{"compound": "RaSnO3", "space_group": "P6_3/mmc", "method": "r2SCAN meta-GGA", "modulus of rigidity (G) [GPa]": 74, "elastic modulus (E) [GPa]": 188}
{"compound": "La12W4O25Cl10", "space_group": "P1", "system": "(010) surface", "method": "r²SCAN+rVV10", "surface energy per unit area [J/m^2]": 0.7}
{"compound": "PbS", "space_group": "P2_1/c", "method": "r²SCAN+rVV10", "bulk modulus [GPa]": 39, "observed": "PbS (Fm-3m): bulk modulus = 62.2 GPa (300 K)"}
{"compound": "(001)-oriented KIr4Al3Ge surface", "space_group": "P4/nmm", "method": "r²SCAN+rVV10", "vacuum work function [eV]": 2.2}
{"compound": "MoSi2O7", "space_group": "Ima2", "method": "r²SCAN+U", "modulus of rigidity (G) [GPa]": 27, "elastic modulus (E) [GPa]": 55}
{"compound": "ScGe", "space_group": "P6_3/mmc", "method": "DFT (PBEsol)", "bulk modulus [GPa]": 85}
{"compound": "La2WO6", "space_group": "Ccce", "method": "DD-r²SCANH with spin-orbit coupling", "computed band gap [eV]": 5.5}
{"compound": "YScO3", "space_group": "R-3", "method": "r2SCAN meta-GGA", "total magnetic moment per atom [Bohr magnetons per atom]": 0.0}
{"compound": "Zn2Sc3In5Sn2O18", "space_group": "P3", "method": "r2SCAN meta-GGA", "mass per unit volume [g/cm3]": 6.30, "energy relative to competing phases [meV per atom]": 45, "E_coh per atom [eV/atom]": 5.11}
{"compound": "(101)-oriented PbSeO4 surface", "space_group": "I4_1/a", "method": "r2SCAN meta-GGA", "surface energy per unit area [J/m^2]": 0.4}
{"compound": "Ba2NdCu3O6", "space_group": "P4/mmm", "method": "r2SCAN meta-GGA", "bulk modulus [GPa]": 104}
{"compound": "Cs2BeSiTe4", "space_group": "C2", "method": "r2SCAN meta-GGA", "ε_elec from r2SCAN": 4.54}